compound & symmetry & case & method & result \\
\hline
Zn2SiGeP2Sb2 & P1 & 3 + 3 superlattice & DFT-PBEsol & V/N 23.0 Å3/atom \\
U$_2$BiSbTe$_2$ & P$\bar{4}$m2 & 1 + 1 superlattice & DFT (r2SCAN) & calculated bandgap 0.00 eV \\